Computed values

Li3Th(CN2)3(N3) in R-3m by DFT-r2SCAN → magnetic moment 0.00 μB per atom
NbBi<sub>4</sub> in P4/mcc by r²SCAN+rVV10 → magnetic moment 0.00 μB per atom
CdSnAs2 in R-3m by r²SCAN+rVV10 → magnetic moment 0.00 μB per atom
TlAcSe<sub>2</sub> in P6<sub>3</sub>/mmc by DFT-r2SCAN → magnetic moment 0.00 μB per atom
LiSr<sub>2</sub>Ge<sub>3</sub> in Fmmm by DFT-r2SCAN → magnetic moment 0.00 μB per atom
Na2Mg(CO3)2 in R-3 by DFT-r2SCAN → magnetic moment 0.00 μB per atom
BaSnH in P21/m by DFT-r2SCAN → magnetic moment 0.00 μB per atom
BaSrSb<sub>2</sub>O<sub>6</sub> in R3 by DFT-r2SCAN → magnetic moment 0.00 μB per atom
BaCuPb in P6<sub>3</sub>/mmc by DFT-r2SCAN → magnetic moment 0.00 μB per atom
BaB<sub>3</sub>O<sub>5</sub>(OH) in P2<sub>1</sub> by DFT-r2SCAN → magnetic moment 0.00 μB per atom
anatase-type SnO2 in I41/amd by DFT-r2SCAN → magnetic moment 0.00 μB per atom
ZrGa<sub>2</sub> in Cmmm by r²SCAN+rVV10 → magnetic moment 0.00 μB per atom
LiWO<sub>2</sub>(PO<sub>4</sub>) in P1 by DFT-r2SCAN → magnetic moment 0.00 μB per atom
ThCl3 in P63/m by DFT-HSE06 → magnetic moment 0.00 μB per atom
ScTaCN in P4/nmm by r²SCAN+rVV10 → magnetic moment 0.00 μB per atom
LiGe in I4mm by DFT-r2SCAN → magnetic moment 0.00 μB per atom
TaMoSe<sub>4</sub> in Pm by r²SCAN+rVV10 → magnetic moment 0.00 μB per atom
cesium bismuth bromide perovskite by r²SCAN+rVV10 → magnetic moment 0.00 μB per atom
Y<sub>3</sub>Al in Pm-3m by r²SCAN+rVV10 → magnetic moment 0.34 μB per atom
AgNbMoO<sub>6</sub> in Ima2 by DFT-r2SCAN → magnetic moment 0.00 μB per atom
NbI2Cl3 in Pmn21 by r²SCAN+rVV10 → magnetic moment 0.00 μB per atom
BaPdP in P-6m2 by optB86b-vdW → magnetic moment 0.00 μB per atom
RbBC<sub>7</sub> in P-6m2 by DFT-r2SCAN → magnetic moment 0.00 μB per atom
Be<sub>2</sub>SiP<sub>3</sub> in Imm2 by DFT-r2SCAN → magnetic moment 0.00 μB per atom